First-principles data

one Sr atom on suspended single-layer 1H-MoS2 with one O substituting for S on the upper side, landing site for approach from below / r2SCAN+rVV10 (remark: this method missed its lab check) / z − z_mid, with z_mid the mid-plane of the sheet: -3.58 Å
one He atom on suspended single-layer 1H-MoSe2 with one upper-face Se replaced by O, weakly bound on the upper side, at its physisorption minimum / r2SCAN+rVV10 / guest height above the sheet's central plane: 4.08 Å / in-plane distance from the defect centre: 0.06 Å / atoms-in-molecules (Bader) charge of the helium atom: -0.01 e / d_min(guest He–sheet O): 2.99 Å / d_min(guest He–sheet Se): 3.90 Å / maximum atomic displacement in the sheet: 0.00 Å